DFT results

VSb<sub>2</sub>O<sub>5</sub> [Pnma] by r²SCAN+U shifted to the HSE06 gap -> threshold energy for direct absorption of 1 per micrometer 3.73 eV, theoretical absorption onset relative to the band gap 0.11 eV, threshold energy for direct absorption of 10 per micrometer 4.78 eV, α<sub>dir</sub>(589 nm) 0.00 per μm, ideal PCE at 0.5 μm absorber thickness (direct transitions only) 0.5 %